Within learned potential, on a structure that it relaxed and DFT didn't, a TiZr2Ge6(110) slab (Cmcm) (slab: large) is found to have a MLIP adsorption energy of H (MLIP-relaxed structure, no DFT relaxation) of -0.34 eV, an E_ads of OH (MLIP energy and geometry, no DFT relaxation) of -1.45 eV and a MLIP-predicted ΔE_H* − ΔE_OH* on a structure relaxed with the MLIP only of 1.11 eV.
Within learned potential, on a structure that it relaxed and DFT didn't, a HfScC2(10-14) slab (R-3m) (slab: large) is found to have a MLIP adsorption energy of H (MLIP-relaxed structure, no DFT relaxation) of -1.35 eV, a MLIP adsorption energy of S (MLIP-relaxed structure, no DFT relaxation) of -1.86 eV and an E_ads(H) − E_ads(S) from an MLIP (MLIP-relaxed structure, no DFT relaxation) of 0.51 eV.
Within learned potential, on a structure that it relaxed and DFT didn't, a Ru5Ta4(001) slab (I4/mmm) (slab: large) is found to have a MLIP adsorption energy of H (MLIP-relaxed structure, no DFT relaxation) of -0.41 eV.
a Sn13Ni4Y3(110) slab (Pm-3n) (slab: large) was studied in learned potential, on a structure that it relaxed and DFT didn't, where its MLIP adsorption energy of H (MLIP-relaxed structure, no DFT relaxation) equals -0.03 eV, its MLIP adsorption energy of S (MLIP-relaxed structure, no DFT relaxation) equals -1.71 eV and its E_ads(H) − E_ads(S) from an MLIP (MLIP-relaxed structure, no DFT relaxation) equals 1.69 eV.
a Pd2MgCa2(112) slab (Immm) was studied in learned potential, on a structure that it relaxed and DFT didn't, where its MLIP adsorption energy of H (MLIP-relaxed structure, no DFT relaxation) equals -0.45 eV, its E_ads of CO (MLIP energy and geometry, no DFT relaxation) equals -0.66 eV and its MLIP-predicted ΔE_H* − ΔE_CO* on a structure relaxed with the MLIP only equals 0.21 eV.
a Pt4HgTe3(0001) slab (P-3m1) was studied in learned potential, on a structure that it relaxed and DFT didn't, where its MLIP adsorption energy of H (MLIP-relaxed structure, no DFT relaxation) equals 0.47 eV.
Within learned potential, on a structure that it relaxed and DFT didn't, the (0001) surface of NaY2BiS2 (P-3m1) is found to have a MLIP adsorption energy of H (MLIP-relaxed structure, no DFT relaxation) of 0.74 eV.
an IrPd3Te4(10-10) slab (P-3m1) was studied in learned potential, on a structure that it relaxed and DFT didn't, where its MLIP adsorption energy of H (MLIP-relaxed structure, no DFT relaxation) equals -0.41 eV, its E_ads of SH (MLIP energy and geometry, no DFT relaxation) equals -0.84 eV and its MLIP-predicted ΔE_H* − ΔE_SH* on a structure relaxed with the MLIP only equals 0.43 eV.